Simulation summary

HSE gives CaBi2O6 [P-31m] (-0.5% biaxial strain in the (0001) plane) a minimum optical phonon frequency ω_min at the Γ point (imaginary modes negative) of 79.50 1/cm.

GGA-PBEsol predicts that CuLa₂Ge [Fm3̄m] has a minimum optical phonon frequency ω_min at the Γ point (imaginary modes negative) of 55.16 1/cm.

rVV10 gives Sb4Se4BrCl3 [P3m1] (-3.6% uniaxial strain along [1-100], other dimensions held) a minimum optical phonon frequency ω_min at the Γ point (imaginary modes negative) of 53.06 1/cm.

r²SCAN predicts that Zn₅Be₃S₈ [P3m1] has a minimum optical phonon frequency ω_min at the Γ point (imaginary modes negative) of 39.29 1/cm, a lattice thermal conductivity perpendicular to the c axis at 300 K of 17.73 W m⁻¹ K⁻¹ and an average κ_L at 300 K (isotopically pure) of 16.95 W m⁻¹ K⁻¹.

MACE-MPA-0 (machine-learned potential) gives SnIrCa [P4/nmm] a minimum optical phonon frequency ω_min at the Γ point (imaginary modes negative) of 72.93 1/cm.

SevenNet-0+D3(BJ) (machine-learned potential) gives In₄HgP₄S [R3m] a minimum optical phonon frequency ω_min at the Γ point (imaginary modes negative) of 19.66 1/cm.

r²SCAN gives Ag₃Zr₂ [P4/nmm] (+2% biaxial strain in the (100) plane) a minimum optical phonon frequency ω_min at the Γ point (imaginary modes negative) of 52.11 1/cm.

Stillinger-Weber (force field) predicts that CdZn4Se2Te3 [R3m] (+2% uniaxial strain along [1-100], other dimensions held) has a minimum optical phonon frequency ω_min at the Γ point (imaginary modes negative) of 32.67 1/cm.

GGA-PBEsol predicts that LuCaNaH₆ [P6̄] (at 10 GPa) has a minimum optical phonon frequency ω_min at the Γ point (imaginary modes negative) of 92.52 1/cm.

r²SCAN predicts that YLa₃As₄ [Cmmm] (on the lattice of La3YSb4) has a minimum optical phonon frequency ω_min at the Γ point (imaginary modes negative) of 53.22 1/cm.

LDA gives 3R-MoSe₂ (-2% uniaxial strain along [11-20]) a minimum optical phonon frequency ω_min at the Γ point (imaginary modes negative) of 168.7 1/cm.

GGA-PBEsol predicts that Mg₄GeSe₅ [I4/m] has a minimum optical phonon frequency ω_min at the Γ point (imaginary modes negative) of 74.19 1/cm.